First-principles data

According to DFT (PBEsol), B(i)^0 in tetragonal LaYCu2Sb4 (space group P4mm, no. 99) (32-atom cell, from the pure elements) has a formation energy of 2.45 eV.